Computed values

- Si cluster model SiH(SiH3)(OH)-H undergoing Si-H oxidation by aqueous HO2⁻, reactants plus 3 explicit H2O, etchant conc. 1 M, multistep oxidative route: ωB97M-V/C-PCM//B3LYP-D4 (remark: this method missed its lab check; the change with temperature is unreliable; probably too high, as this functional overestimates saddles with a long O-O bond) log10 of the reaction rate per bond in 1/s from the Eyring equation at 80 °C with 1 M etchant 3.9